Simulation summary

Compound; Space group; Functional; Remark; Theoretical Eg [eV]
BaHCl; P4/nmm; HSE06; -; 4.53
ZnPtO3; No. 148; HSE06; -; 3.30
Li5H4; No. 164; r2SCAN+rVV10; -; 0.00
Cs2CoSiO4; No. 36; r2SCAN+U; -; 3.58
Ag2MgGeS4; Pc; HSE06; -; 2.57
Ag3TaTe2Se2; No. 35; HSE06; -; 1.97
Pr2Zr2O7; Fd-3m; r2SCANh; 4f levels left out; 5.14
Rb2AgCrCl6; No. 225; HSE06; -; 3.02
Y4In3; No. 148; r²SCAN; -; 0.00
CuCdAlTe3; No. 8; HSE06; -; 1.47
Ba2S3; No. 15; DD-RSH-CAM with spin-orbit coupling; -; 3.51
Cu2CdSiTeS3; No. 8; r2SCAN+rVV10; -; 1.03
Sr2SnSe4; No. 40; QSGW; -; 3.82
strontium hexafluorozirconate; No. 67; HSE06; -; 8.73
Ag2HgSI2; No. 36; HSE06; -; 2.38
Sc2TiO5; No. 36; r2SCAN+rVV10; -; 3.73